First-principles data

| compound | case | method | remark | log10 of the pseudo-first-order Eyring rate constant per bond in s⁻¹ at 80 °C and 1 mol/L etchant |
|---|---|---|---|---|
| the aqueous cleavage of the Si-N bond of Si(OH)3-NHCH3 (a cluster model of SiCN) by HF | 3 further explicit waters, etchant at 1 mol/L, associative path | ωB97M-V/C-PCM//B3LYP-D4 | this method missed its lab check; the change with temperature is unreliable; ωB97M-V's Si-N barriers are far below those from measured etch rates | 10.0 |
| wet chemical oxidation of the Si-Si bond in silicon (cluster model SiH(SiH$_{3}$)$_{2}$-SiH$_{3}$) by aqueous ClO⁻ | 3 further explicit waters, etchant at 1 mol/L, one-step oxidation | DLPNO-CCSD(T)/CBS//B3LYP-D4 plus ωB97M-V/SMD solvation | this method missed its lab check; the change with temperature is unreliable | 3.1 |
| aqueous cleavage of the Ge-S bond of Ge(OH)3-SGeH3 (a cluster model of sulfur-passivated germanium) by H2O2 (keeping its O-O bond) | 3 further explicit waters, etchant at 1 mol/L, associative path | ωB97M-V/C-PCM//B3LYP-D4 | this method missed its lab check; the change with temperature is unreliable | -3.3 |
| aqueous oxidation of the Si-Si bond of SiH2(OH)-SiH2PH2 (a cluster model of phosphorus-doped silicon) by HO2⁻ | 3 further explicit waters, etchant at 1 mol/L, multistep oxidation | DLPNO-CCSD(T)/CBS//B3LYP-D4 plus ωB97M-V/SMD solvation | this method missed its lab check; the change with temperature is unreliable | 7.2 |